Formula	Symmetry	Method	Result
V3SiC	Cmcm	r2SCAN	reflectance at 450 nm 47 %; reflectance at 550 nm 52 %; reflectance at 633 nm 57 %; reflectance at 650 nm 58 %
C9H14O2	P2_1, no. 4	r2SCAN+rVV10	G 7.1 GPa; Young modulus 17.7 GPa; Poisson's ratio σ 0.24; density 1.29 g/cc; hydrostatic bulk modulus 11.0 GPa; universal anisotropy factor A_U 0.42